Computed values

## Na3Ba2SrAsSb2 [Amm2]
r2SCAN meta-GGA results
enthalpy of formation: -1.05 eV/atom

## Sb<sub>2</sub>SnTe<sub>5</sub> [P1, no. 1]
rev-vdW-DF2 results
enthalpy of formation: 0.01 eV/atom

## Ga<sub>5</sub>P<sub>3</sub>Sb<sub>2</sub> [Imm2, no. 44]
DFT (PBEsol) results
enthalpy of formation: -0.25 eV/atom

## LaB8 [P6/mmm]
HSE06 hybrid DFT results
enthalpy of formation: 0.64 eV/atom

## In<sub>5</sub>N<sub>4</sub>P [R3m, no. 160]
DFT (PBEsol) results
enthalpy of formation: 0.06 eV/atom

## LaAu [Pnma, no. 62]
SevenNet-l3i5 (machine-learned potential) results
enthalpy of formation: -0.83 eV/atom

## Zr<sub>2</sub>VCo<sub>2</sub>Cu [C2/m, no. 12]
optB88-vdW results
enthalpy of formation: -0.24 eV/atom

## HfBiTe [R-3m, no. 166], 2D form, 1 layer thick
MACE-MPA-0 (machine-learned potential) results
remark: doubtful: it includes the strain energy of another functional's geometry
enthalpy of formation: -0.37 eV/atom